DFT results

compound; symmetry; functional; remark; result
MgAg2GeSe4; I-4; PET-MAD-S 1.6 (machine-learned potential); -; "Voigt–Reuss–Hill shear modulus 13.23 GPa; Young's modulus (Voigt–Reuss–Hill average) 36.30 GPa; elastic stiffness constant C11 59.20 GPa; elastic stiffness constant C12 43.12 GPa; elastic stiffness constant C13 41.46 GPa; elastic stiffness constant C33 55.32 GPa"
Y3AuZn2 intermetallic; P-3m1; MACE-MPA-0 (machine-learned potential); -; "Voigt–Reuss–Hill shear modulus 31.07 GPa; Young's modulus (Voigt–Reuss–Hill average) 80.30 GPa; elastic stiffness constant C11 110.9 GPa; elastic stiffness constant C12 44.36 GPa; elastic stiffness constant C13 40.07 GPa; elastic stiffness constant C33 109.1 GPa"
Pb4CdTe5; Immm; PET-OMat-S (machine-learned potential); -; "Voigt–Reuss–Hill shear modulus 15.02 GPa; Young's modulus (Voigt–Reuss–Hill average) 39.89 GPa; Poisson's ratio (Hill) 0.328; isotropic aggregate VP 2.764 km s⁻¹; transverse sound velocity vt of the polycrystalline aggregate 1.398 km s⁻¹; Debye temperature (elastic) 143.9 K"
LaIBr2; Cmc21; SevenNet-l3i5+D3(BJ) (machine-learned potential); -; "Voigt–Reuss–Hill shear modulus 11.49 GPa; Young's modulus (Voigt–Reuss–Hill average) 29.31 GPa; highest phonon frequency at q = 0 for the cell used in the calculation 152.7 1/cm; E_mix (ref. LaI3 and LaBr3, both Cmcm) 11.47 meV/atom; Poisson's ratio (Hill) 0.275"
TaW2MoSi8; Pmmm; PET-OMat-S (machine-learned potential); -; "Voigt–Reuss–Hill shear modulus 153.0 GPa; Young's modulus (Voigt–Reuss–Hill average) 366.2 GPa; Poisson's ratio (Hill) 0.197; isotropic aggregate VP 6.845 km s⁻¹; transverse sound velocity vt of the polycrystalline aggregate 4.206 km s⁻¹; Debye temperature (elastic) 574.6 K"
Ba2CuSe3; Immm; MACE-MPA-0 (machine-learned potential); -; "Voigt–Reuss–Hill shear modulus 13.92 GPa; Young's modulus (Voigt–Reuss–Hill average) 37.12 GPa; Poisson's ratio (Hill) 0.334; isotropic aggregate VP 3.299 km s⁻¹; transverse sound velocity vt of the polycrystalline aggregate 1.648 km s⁻¹; Debye temperature (elastic) 175.1 K"
InAsS4; I-4; DFT (LDA); -; "Voigt–Reuss–Hill shear modulus 13.24 GPa; Young's modulus (Voigt–Reuss–Hill average) 34.09 GPa; elastic stiffness constant C11 40.20 GPa; elastic stiffness constant C12 11.56 GPa; elastic stiffness constant C13 26.06 GPa"
CaNiAuSi2; I-4m2; PET-OMat-S (machine-learned potential); -; "Voigt–Reuss–Hill shear modulus 42.58 GPa; Young's modulus (Voigt–Reuss–Hill average) 112.2 GPa; elastic stiffness constant C11 161.4 GPa; elastic stiffness constant C12 49.15 GPa; elastic stiffness constant C13 82.01 GPa; elastic stiffness constant C33 185.6 GPa"
calcium tin oxide Ca6Sn2O; Fm-3m; SevenNet-l3i5 (machine-learned potential); -; "Voigt–Reuss–Hill shear modulus 21.09 GPa; Young's modulus (Voigt–Reuss–Hill average) 52.68 GPa; elastic stiffness constant C11 56.72 GPa; elastic stiffness constant C12 24.11 GPa; elastic stiffness constant C44 25.05 GPa; Poisson's ratio (Hill) 0.249"
tantalum niobium nitride Ta5NbN6; P-6; DFT-PBEsol; -; "Voigt–Reuss–Hill shear modulus 193.8 GPa; Young's modulus (Voigt–Reuss–Hill average) 484.8 GPa; elastic stiffness constant C11 552.7 GPa; elastic stiffness constant C12 223.2 GPa; elastic stiffness constant C13 167.9 GPa; elastic stiffness constant C33 697.7 GPa"
zirconium silver tin carbide Zr4AgSnC2; P-6m2; DFT-PBEsol; -; "Voigt–Reuss–Hill shear modulus 59.72 GPa; Young's modulus (Voigt–Reuss–Hill average) 155.6 GPa; elastic stiffness constant C11 242.5 GPa; elastic stiffness constant C12 87.60 GPa; elastic stiffness constant C13 77.03 GPa; elastic stiffness constant C33 217.9 GPa"
SrMg2N2; P-3m1; DFT-PBEsol; -; "Voigt–Reuss–Hill shear modulus 74.77 GPa; Young's modulus (Voigt–Reuss–Hill average) 179.6 GPa; elastic stiffness constant C11 196.5 GPa; elastic stiffness constant C12 53.28 GPa; elastic stiffness constant C13 53.44 GPa"
strontium scandium antimonide SrScSb; I4/mmm; MACE-MPA-0 (machine-learned potential); -; "Voigt–Reuss–Hill shear modulus 24.54 GPa; Young's modulus (Voigt–Reuss–Hill average) 61.75 GPa; elastic stiffness constant C11 63.45 GPa; elastic stiffness constant C12 29.30 GPa; elastic stiffness constant C13 28.92 GPa; elastic stiffness constant C33 84.40 GPa"
NiCu2Ag intermetallic; P2/m; EAM (force field); -; "Voigt–Reuss–Hill shear modulus 21.00 GPa; Young's modulus (Voigt–Reuss–Hill average) 59.35 GPa; highest phonon frequency at q = 0 for the cell used in the calculation 255.7 1/cm; E_mix (ref. NiCu3 and NiAg3, both R-3m) 70.93 meV/atom; Poisson's ratio (Hill) 0.413; isotropic aggregate VP 3.947 km s⁻¹"
MgMn2HgTe4; Pm; PET-OMat-S (machine-learned potential); not the ground state; "Voigt–Reuss–Hill shear modulus 11.82 GPa; Young's modulus (Voigt–Reuss–Hill average) 31.95 GPa; Poisson's ratio (Hill) 0.351; isotropic aggregate VP 3.151 km s⁻¹; transverse sound velocity vt of the polycrystalline aggregate 1.508 km s⁻¹; Debye temperature (elastic) 156.2 K"
Ca4GeAs; P4/mmm; PET-OMat-S (machine-learned potential); -; "Voigt–Reuss–Hill shear modulus 24.74 GPa; Young's modulus (Voigt–Reuss–Hill average) 60.59 GPa; elastic stiffness constant C11 68.41 GPa; elastic stiffness constant C12 30.83 GPa; elastic stiffness constant C13 11.00 GPa; elastic stiffness constant C33 87.62 GPa"
TlCu2Bi intermetallic; Pmmn; PET-OMat-S (machine-learned potential); -; "Voigt–Reuss–Hill shear modulus 16.15 GPa; Young's modulus (Voigt–Reuss–Hill average) 44.31 GPa; Poisson's ratio (Hill) 0.372; isotropic aggregate VP 2.746 km s⁻¹; transverse sound velocity vt of the polycrystalline aggregate 1.239 km s⁻¹; Debye temperature (elastic) 150.0 K"
tantalum vanadium boride Ta2VB4; Immm; PET-OMAD-S (machine-learned potential); -; "Voigt–Reuss–Hill shear modulus 201.2 GPa; Young's modulus (Voigt–Reuss–Hill average) 482.5 GPa; Poisson's ratio (Hill) 0.199; isotropic aggregate VP 6.935 km s⁻¹; transverse sound velocity vt of the polycrystalline aggregate 4.250 km s⁻¹; Debye temperature (elastic) 654.6 K"
tantalum titanium silicide TaTiSi; Cmcm; MACE-MPA-0 (machine-learned potential); -; "Voigt–Reuss–Hill shear modulus 79.30 GPa; Young's modulus (Voigt–Reuss–Hill average) 206.0 GPa; Poisson's ratio (Hill) 0.299; isotropic aggregate VP 5.550 km s⁻¹; transverse sound velocity vt of the polycrystalline aggregate 2.972 km s⁻¹; Debye temperature (elastic) 393.5 K"
YNbSn; P4/nmm; PET-MAD-S 1.6 (machine-learned potential); doubtful: the cell is unstable against strain in DFT; "Voigt–Reuss–Hill shear modulus 22.96 GPa; Young's modulus (Voigt–Reuss–Hill average) 62.64 GPa; elastic stiffness constant C11 92.97 GPa; elastic stiffness constant C12 92.38 GPa; elastic stiffness constant C13 43.37 GPa; elastic stiffness constant C33 147.7 GPa"
ScAl3GeO8; Cm; MACE-MPA-0+D3(BJ) (machine-learned potential); -; "Voigt–Reuss–Hill shear modulus 83.85 GPa; Young's modulus (Voigt–Reuss–Hill average) 215.0 GPa; highest phonon frequency at q = 0 for the cell used in the calculation 832.6 1/cm; Poisson's ratio (Hill) 0.282; isotropic aggregate VP 8.468 km s⁻¹; transverse sound velocity vt of the polycrystalline aggregate 4.664 km s⁻¹"
MgZn3Se2Te2; Cm; PET-OMAD-S (machine-learned potential); -; "Voigt–Reuss–Hill shear modulus 20.10 GPa; Young's modulus (Voigt–Reuss–Hill average) 53.15 GPa; Poisson's ratio (Hill) 0.322; isotropic aggregate VP 3.904 km s⁻¹; transverse sound velocity vt of the polycrystalline aggregate 2.001 km s⁻¹; Debye temperature (elastic) 224.7 K"
CuAgAl2C2O2Cl8; P1; HSE06+D3(BJ); -; "Voigt–Reuss–Hill shear modulus 4.69 GPa; Young's modulus (Voigt–Reuss–Hill average) 12.15 GPa; highest phonon frequency at q = 0 for the cell used in the calculation 2272 1/cm; E_mix (ref. CuAlCOCl4 and AgAlCOCl4, both P-1) 3.373 meV/atom; Poisson's ratio (Hill) 0.294"
Mg4AuGa intermetallic; I422; PET-OMat-S (machine-learned potential); -; "Voigt–Reuss–Hill shear modulus 18.72 GPa; Young's modulus (Voigt–Reuss–Hill average) 50.48 GPa; elastic stiffness constant C11 71.71 GPa; elastic stiffness constant C12 54.48 GPa; elastic stiffness constant C13 39.56 GPa; elastic stiffness constant C33 88.66 GPa"
BeHg3S4; P-43m; PET-MAD-S 1.6 (machine-learned potential); -; "Voigt–Reuss–Hill shear modulus 23.24 GPa; Young's modulus (Voigt–Reuss–Hill average) 62.19 GPa; elastic stiffness constant C11 83.35 GPa; elastic stiffness constant C12 54.42 GPa; elastic stiffness constant C44 31.93 GPa; Poisson's ratio (Hill) 0.338"
scandium indium sulfide Sc2InS; R-3m; PET-OMat-S (machine-learned potential); -; "Voigt–Reuss–Hill shear modulus 35.67 GPa; Young's modulus (Voigt–Reuss–Hill average) 91.89 GPa; elastic stiffness constant C11 120.9 GPa; elastic stiffness constant C12 34.77 GPa; elastic stiffness constant C13 57.68 GPa; elastic stiffness constant C33 109.5 GPa"
Cd2Si2AsN3; C2; PET-OMat-S (machine-learned potential); doubtful: it relaxed to a cell whose proportions differ from the given one's by over 8%; "Voigt–Reuss–Hill shear modulus 43.44 GPa; Young's modulus (Voigt–Reuss–Hill average) 108.1 GPa; highest phonon frequency at q = 0 for the cell used in the calculation 983.2 1/cm; E_mix (ref. CdSiAs2 and CdSiN2, both I-42d) 111.2 meV/atom; Poisson's ratio (Hill) 0.244; isotropic aggregate VP 4.923 km s⁻¹"
ruthenium zinc gallium germanide Ru4Zn2GaGe; P4/mmm; SevenNet-l3i5 (machine-learned potential); -; "Voigt–Reuss–Hill shear modulus 45.52 GPa; Young's modulus (Voigt–Reuss–Hill average) 126.4 GPa; elastic stiffness constant C11 247.3 GPa; elastic stiffness constant C12 146.6 GPa; elastic stiffness constant C13 162.4 GPa; elastic stiffness constant C33 254.6 GPa"
W2CSi; Pmm2; PET-MAD-S 1.6 (machine-learned potential); -; "Voigt–Reuss–Hill shear modulus 97.94 GPa; Young's modulus (Voigt–Reuss–Hill average) 261.7 GPa; Poisson's ratio (Hill) 0.336; isotropic aggregate VP 5.523 km s⁻¹; transverse sound velocity vt of the polycrystalline aggregate 2.746 km s⁻¹; Debye temperature (elastic) 389.8 K"
Cs2OsO2Br4; C2/m; SevenNet-l3i5+D3(BJ) (machine-learned potential); -; "Voigt–Reuss–Hill shear modulus 4.13 GPa; Young's modulus (Voigt–Reuss–Hill average) 11.18 GPa; Poisson's ratio (Hill) 0.355; isotropic aggregate VP 1.964 km s⁻¹; transverse sound velocity vt of the polycrystalline aggregate 0.932 km s⁻¹; Debye temperature (elastic) 98.97 K"
zirconium copper tin carbide Zr4CuSnC2; P-6m2; MACE-MPA-0 (machine-learned potential); doubtful: the cell is unstable against strain in DFT; "Voigt–Reuss–Hill shear modulus 43.05 GPa; Young's modulus (Voigt–Reuss–Hill average) 116.2 GPa; elastic stiffness constant C11 244.9 GPa; elastic stiffness constant C12 103.3 GPa; elastic stiffness constant C13 73.27 GPa; elastic stiffness constant C33 191.2 GPa"
TaIrCu intermetallic; Cmcm; PET-OMAD-S (machine-learned potential); -; "Voigt–Reuss–Hill shear modulus 92.66 GPa; Young's modulus (Voigt–Reuss–Hill average) 246.3 GPa; Poisson's ratio (Hill) 0.329; isotropic aggregate VP 4.732 km s⁻¹; transverse sound velocity vt of the polycrystalline aggregate 2.387 km s⁻¹; Debye temperature (elastic) 324.1 K"